Simulation summary

When the gas-phase ion-pair formation e⁻ + InMe2(SH) → InMe2⁺ + SH⁻ + e⁻ is calculated with PBE0-D3(BJ)//ωB97X-D3(BJ) (remark: not checked against measurements), the thermodynamic threshold (T = 0 K) is 6.98 eV.